DFT results

1. oxygen ingress at the (111) face of copper, O overlayer of areal density 5.9 nm⁻² (3 atoms per cell), most weakly held atom penetrating from its optimal site no more than 2.15 Å beneath the surface to its optimal site 2.15 to 4.3 Å beneath it, remainder left adsorbed: BEEF-vdW + harmonic transition-state theory on rescaled rev-vdW-DF2 geometries and vibrations (remark: not checked against measurements; a host atom moved far off its site; the saddle leads to a state with another adatom moved) log10 of the rate constant in s⁻¹ (200 °C) 2.3, log10 of the rate constant in s⁻¹ (300 °C) 4.0, log10 of the rate constant in s⁻¹ (400 °C) 5.3
2. amorphous InGaZnO4, reaction Ga-O + NH3 → Ga-NH2 + H-O of one molecule with one Ga-O bond, at one 1.84 Å bond picked as typical, with the attacked Ga bonded to 4 O, and the leaving O to 2 Ga and 1 Zn at angles of 111° and 113° to the bond: transition-state theory on r2SCAN+rVV10 (remark: not checked against measurements; a learned potential made the glass; other bonds change too; the search is unsure in glasses with a metal; includes the molecule's move from another atom, where it may react more easily; the attacked bond doesn't fully break; no tunnelling or back reaction) log10 of the rate constant in s⁻¹ (once the molecule is beside the bond, 400 °C) 2.4, log10 of the rate constant in s⁻¹ (once the molecule is beside the bond, 900 °C) 7.1
3. hydrogenated amorphous silicon carbide (SiC:H) with 42% H (modelled as Si40C44H60), reaction Si-CH3 + CH3OH → Si-OCH3 + CH4 of one molecule with one Si-CH3 bond, at one 1.89 Å bond picked for a low product, with the attacked Si bonded to 4 C, and the leaving C to 3 H and 1 Si at angles of 104°, 109° and 122° to the bond: transition-state theory on r2SCAN+rVV10 (remark: not checked against measurements; the glass is a bond-switching model; may be several orders of magnitude too high; no tunnelling or back reaction) log10 of the rate constant in s⁻¹ (once the molecule is beside the bond, 25 °C) -29.5, log10 of the rate per bond in s⁻¹ (in equilibrium with the gas at 1 bar, 25 °C) -34.6
4. outward diffusion of C at the N-terminated ε-TaN(10-11) surface, 1.2 C atoms/nm², from its most stable site up to 2.15 Å deep to that on the surface: rev-vdW-DF2 + harmonic transition-state theory (remark: not checked against measurements; a host atom moved far off its site; metastable, as a structure with a displaced host atom lies lower; rough, as the saddle is mainly a motion of other atoms) log10 of the rate constant in s⁻¹ (200 °C) 0.9, log10 of the rate constant in s⁻¹ (300 °C) 3.0, log10 of the rate constant in s⁻¹ (400 °C) 4.5
5. inward diffusion of O at the TiN(100) surface, O coverage 1.4 × 10¹⁴ cm⁻², on-surface → subsurface (to 2.15 Å depth), lowest-energy site for each: BEEF-vdW + harmonic transition-state theory on rescaled rev-vdW-DF2 geometries and vibrations (remark: not checked against measurements) log10 of the rate constant in s⁻¹ (200 °C) -23.0, log10 of the rate constant in s⁻¹ (300 °C) -16.8, log10 of the rate constant in s⁻¹ (400 °C) -12.5
6. outward diffusion of F at the Al-terminated θ-CuAl2(001) surface, the most weakly bound atom of an adsorbed layer of 9.6 F atoms/nm² (7 per cell), with the others left on the surface, from its most stable site 2.15 to 5 Å deep to that up to 2.15 Å deep: rev-vdW-DF2 + harmonic transition-state theory (remark: not checked against measurements; the layer reconstructs the surface, and other reconstructions may be lower; a whole plane shifted sideways, so it may depend on the slab's size; the saddle leads to a state with a displaced host atom) log10 of the rate constant in s⁻¹ (200 °C) 8.2, log10 of the rate constant in s⁻¹ (300 °C) 9.0, log10 of the rate constant in s⁻¹ (400 °C) 9.5
7. Y2O3 glass, reaction Y-O + NH3 → Y-NH2 + H-O of one molecule with one Y-O bond, for one 2.19 Å Y–O bond chosen for its low-energy transition state, attacked Y coordinated by 6 O, leaving O by 3 Y, Y–O–Y angles 113° and 124° to that bond: transition-state theory on r2SCAN+rVV10 (remark: not checked against measurements; a learned potential made the glass; other bonds change too; the search is unsure in glasses with a metal; the attacked bond doesn't fully break; no tunnelling or back reaction) log10 of the rate constant in s⁻¹ (once the molecule is beside the bond, 400 °C) 12.1, log10 of the rate constant in s⁻¹ (once the molecule is beside the bond, 900 °C) 12.6
8. CaMgSi2O6 glass, reaction Ca-O + H2 → Ca-H + H-O of one molecule with one Ca-O bond, at one 2.24 Å bond picked for a low transition state, with the attacked Ca bonded to 5 O, and the leaving O to 1 Si, 1 Mg and 1 Ca at angles of 99° and 107° to the bond: transition-state theory on r2SCAN+rVV10 (remark: not checked against measurements; a learned potential made the glass; other bonds change too; the search is unsure in glasses with a metal; the attacked bond doesn't fully break; no tunnelling or back reaction) log10 of the rate constant in s⁻¹ (once the molecule is beside the bond, 400 °C) 4.0, log10 of the rate per bond in s⁻¹ (in equilibrium with the gas at 1 bar, 400 °C) -2.6, log10 of the rate constant in s⁻¹ (once the molecule is beside the bond, 900 °C) 7.5, log10 of the rate per bond in s⁻¹ (in equilibrium with the gas at 1 bar, 900 °C) 1.3
9. outward diffusion of S at the Si-terminated C49-TiSi2(021) surface, axes a < c < b, 1.2 S atoms/nm², from its most stable site 2.37 to 4.73 Å deep to that up to 2.37 Å deep: RPBE + harmonic transition-state theory on rescaled rev-vdW-DF2 geometries and vibrations (remark: not checked against measurements; the real surface would probably be partly covered by its own adatoms; metastable, as a structure with a displaced host atom lies over 1 eV lower) log10 of the rate constant in s⁻¹ (200 °C) 3.2, log10 of the rate constant in s⁻¹ (300 °C) 4.9, log10 of the rate constant in s⁻¹ (400 °C) 6.1
10. SrTiO3 glass, reaction Sr-O + H2 → Sr-H + H-O of one molecule with one Sr-O bond, at a representative 2.48 Å Sr–O bond, with the attacked Sr coordinated by 6 O, and the leaving O by 1 Ti and 3 Sr at 99°, 110° and 149° to that bond: transition-state theory on r2SCAN+rVV10 (remark: not checked against measurements; a learned potential made the glass; other bonds change too; the search is unsure in glasses with a metal; reducing the cations instead may be far more favourable; the attacked bond doesn't fully break; no tunnelling or back reaction) log10 of the rate constant in s⁻¹ (once the molecule is beside the bond, 400 °C) 2.5, log10 of the rate per bond in s⁻¹ (in equilibrium with the gas at 1 bar, 400 °C) -8.6, log10 of the rate constant in s⁻¹ (once the molecule is beside the bond, 900 °C) 6.8, log10 of the rate per bond in s⁻¹ (in equilibrium with the gas at 1 bar, 900 °C) -2.1
11. near-surface diffusion of Cl away from the bulk in Ni/Si-terminated NiSi(111), axes b < a < c, 1.3 Cl atoms/nm², from its most stable site 2.15 to 4.3 Å deep to that on the surface: r2SCAN+rVV10 + harmonic transition-state theory on rescaled rev-vdW-DF2 geometries and vibrations (remark: not checked against measurements; a whole plane shifted sideways, so it may depend on the slab's size; metastable, as a structure with a displaced host atom lies over 1 eV lower; rough, as the saddle is mainly a motion of other atoms; the saddle leads to a state with a displaced host atom; almost no barrier, so only a formal rate) log10 of the rate constant in s⁻¹ (200 °C) 12.4, log10 of the rate constant in s⁻¹ (300 °C) 12.4, log10 of the rate constant in s⁻¹ (400 °C) 12.4